A neutral Sn vacancy in Rb4Zn2PbSn in Amm2 (32-atom cell) was studied in LDA, where its max. atomic spin moment ms equals 0.000 μB.

Within LDA+U, monoclinic CoI2O6 in No. 4 is found to have a max. atomic spin moment ms of 2.663 μB.

Within LDA, Cd2MnHgTe4 in Pmm2 is found to have a max. atomic spin moment ms of 4.619 μB.

monoclinic BaCoSe2O8 in No. 12 was studied in r²SCAN, where its max. atomic spin moment ms equals 2.699 μB and its 50th-percentile optical transition energy equals 9.827 eV.

Within LDA, Cs3MnO3 in P1 is found to have a max. atomic spin moment ms of 3.590 μB.

Within LDA, perovskite ScVO3 is found to have a max. atomic spin moment ms of 1.969 μB.

Hafnium incorporated on the strontium sublattice (8-fold site) in monoclinic Sr2SiO4 (1 in 8) was studied in SCAN+rVV10 (remark: doubtful: differences from other cells or methods may come from unequal k-meshes, smearings or other settings), where its max. atomic spin moment ms equals 1.048 μB.

orthorhombic Ag2CrGaF8 in No. 65 was studied in r²SCAN, where its max. atomic spin moment ms equals 2.524 μB.

Within r2SCAN+D3(BJ), monoclinic Ba2OsHO6 in No. 8 (remark: not the ground state) is found to have a max. atomic spin moment ms of 0.434 μB.

Within HSE12, hexagonal Mo3VS6Se2 in No. 187 is found to have a max. atomic spin moment ms of 1.368 μB.

orthorhombic Pd6CoAl2 in No. 69 was studied in r²SCAN, where its max. atomic spin moment ms equals 2.153 μB.

a cubic K3CrH6(110) slab in No. 225 (8.9 Å film) was studied in HSE06, where its max. atomic spin moment ms equals 2.410 μB.

Within r²SCAN, monoclinic BaTiF5 in No. 15 is found to have a max. atomic spin moment ms of 0.759 μB.

Within PBEsol, a neutral La interstitial in La3CuO6 in Cmc21 (40-atom cell) is found to have a max. atomic spin moment ms of 0.745 μB.

Within r²SCAN, orthorhombic Ca2CoCuN2 in No. 47 is found to have a max. atomic spin moment ms of 1.445 μB.

Within MS0, P substituting for N (site 2 of 3) in Cr3N2 in C2/m (1 in 18) (remark: doubtful) is found to have a max. atomic spin moment ms of 2.407 μB.